Simulation summary

Si vacancy with added 3 H near the interface of pseudomorphic Si0.5Ge0.5 on Si(001), located in Si, interface 1 at a distance of 3.4 Å by HISS (remark: one site in one model; the defect moves or rebonds away from this site; not checked against measurements) -> binding energy (positive if bound) relative to 3 free H atoms (charge -1 before and after) 9.42 eV, binding energy (positive if bound) relative to 3 free H atoms (Fermi level at mid-gap of Si0.5Ge0.5) 9.63 eV
missing silicon atom with 3 added H near the interface of amorphous SiO2 on amorphous InGaZnO4, 1.8 Å deep in a-SiO2, measured from interface 1 by r2SCAN (remark: one site in one model; includes a wider rearrangement of the stack; an unsure charge correction; not checked against measurements) -> binding energy (positive if bound) relative to 3 free H atoms (charge -1 before and after) 13.88 eV, binding energy (positive if bound) relative to 3 free H atoms (Fermi level at mid-gap of amorphous InGaZnO4) 13.35 eV, binding energy (positive if bound) relative to 3 free H atoms (Fermi level at the CBM of amorphous InGaZnO4) 13.01 eV
Si vacancy with added 3 H near the interface of SiO2 on the polar faces of 4H-SiC, 0.7 Å inside 4H-SiC from interface 1, SiO2/4H-SiC on the (0001) Si face by HISS (remark: one site in one model; the defect moves or rebonds away from this site; includes a wider rearrangement of the stack; the passivant doesn't stay bonded at the defect; its rebonding leaves an atom further out short of a bond; its depth differs with its charge; not checked against measurements) -> binding energy (positive if bound) relative to 3 free H atoms (Fermi level at the VBM of 4H-SiC) 8.32 eV, binding energy (positive if bound) relative to 3 free H atoms (Fermi level at mid-gap of 4H-SiC) 11.15 eV